[WC] SbVO4 (space group #141) (remark: doubtful: it includes the strain energy of another functional's geometry): heat of formation = -1.9 eV/atom
[DFT (r2SCAN)] calcium fluoride (space group #136): heat of formation = -4.2 eV/atom [experiment: CaF2 (Fm-3m): formation enthalpy -1225.2 kJ/mol (298 K)]
[PBEsol+SOC] AuInTe2 (space group I-42d): heat of formation = -0.2 eV/atom
[PET-OMAD-S (machine-learned potential)] Mo2SiGe (space group #47): heat of formation = 0.0 eV/atom
[PET-OMat-S (machine-learned potential)] SnPbAgNaCl6 (space group #146): heat of formation = -1.3 eV/atom
[AM05] CaSiAs2 (space group #122): heat of formation = -0.6 eV/atom
[DFT (r2SCAN)] MgBaBO3F (space group #174): heat of formation = -3.2 eV/atom
[DFT-PBEsol] BaAuGa2Si (space group I4mm): heat of formation = -0.5 eV/atom